MnSO3·3H2O [P21/c] | r2SCAN+U+rVV10 | max. atomic-sphere spin moment ms 4.26 μ_B | energy by which the best altermagnetic configuration is favored over the best non-altermagnetic one -0.4 meV per magnetic atom
Cs2CuMnSe4 [Fddd] | r2SCAN+rVV10 | mean Bader charge on cesium atoms 0.80 e | mean Bader charge on copper atoms 0.43 e | mean Bader charge on manganese atoms 1.01 e | mean Bader charge on selenium atoms -0.76 e